DFT results

Calculations on the Al_Mg defect (site 2 of 2) in Mg2Zn5O7 [R3m, no. 160] (substituted fraction x = 1/6) with GGA-PBE yield a substitution energy E_sub of -0.19 eV.
With GGA-PBEsol, we obtain for the S_N defect in TaNbN2 [P-6m2, no. 187] (substituted fraction x = 1/24) a substitution energy E_sub of 3.49 eV.
With PET-MAD-S 1.6 (machine-learned potential), we obtain for S substituting for Se (next to 3 Mo) in TiMoSe4 [P-6m2] (1 in 16) (remark: doubtful: it includes the strain energy of another functional's geometry) a substitution energy E_sub of -0.28 eV.
With MACE-MPA-0 (machine-learned potential), we obtain for the Sb_As defect (next to 6 Zr) in HfZrAs2 [P-6m2, no. 187] (substituted fraction x = 1/16) a substitution energy E_sub of 0.86 eV.